Task: estimate the vdW-DF3-opt1 result for ordered BaI1.5Br0.5 [P-3m1].
Answer: calculated band gap 2.53 eV

Q: What does MS0 give for CaAu2SiSe4 [I222]?
A: The calculated band gap is 1.73 eV.

Task: estimate the DFT (r2SCAN) result for tetragonal rutile vanadium dioxide (+0.75% uniaxial deformation along [110]).
Answer: calculated band gap 0.00 eV
As measured, unstrained VO2 (monoclinic M1, P21/c) has an optical gap of 0.6 eV (insulating phase).

Task: estimate the DD-RSH-CAM result for Mg3OSe2 [Immm].
Answer: calculated band gap 2.37 eV

Task: estimate the hybrid DFT (HSE06) result for ordered InAs0.5P0.5 [Imm2].
Answer: calculated band gap 0.00 eV

Task: estimate the hybrid DFT (HSE06) result for Ge2Ga2S5 [P-3m1] (-3.6% (0001) biaxial strain).
Answer: calculated band gap 0.00 eV

Task: estimate the mBEEF result for CdCu [P4/mmm].
Answer: calculated band gap 0.00 eV

Task: estimate the v2-sregTM result for Ni2ZrTi [C2/m] (at 5 GPa).
Answer: calculated band gap 0.00 eV

Q: What does DFT (r2SCAN) give for Sr2UZnO6 [Fm-3m]?
A: The calculated band gap is 1.87 eV.

Task: estimate the DFT (LDA) result for PtNO2F6 [Cmmm] (+1.6% uniaxial deformation along [010]).
Answer: calculated band gap 0.00 eV

Q: What does CAM-B3LYP give for C10H12N2 [P2_1/c] (under 2 GPa pressure)?
A: The calculated band gap is 7.82 eV.

Q: What does WC give for CuAu-type NiPt (ε_biax = +2.4% in the (100) plane, all other strains zero)?
A: The calculated band gap is 0.00 eV.
Experimentally, unstrained Pt0.5Ni0.5 (alloy, disordered fcc, Fm-3m) has a band gap of 0 eV (a metal, no gap).

Q: What does DFT (PBEsol) give for CoFe7B4 [Amm2]?
A: The calculated band gap is 0.00 eV.

Q: What does r2SCANh give for C6H14N4O6 [P2_1/c]?
A: The calculated band gap is 4.43 eV.

Task: estimate the hybrid DFT (HSE06) result for NiAs-type IrSn (+1.5% (11-20) biaxial strain).
Answer: calculated band gap 0.00 eV

Task: estimate the DFT (r2SCAN) result for MgAg2GeSe4 [C2].
Answer: calculated band gap 0.97 eV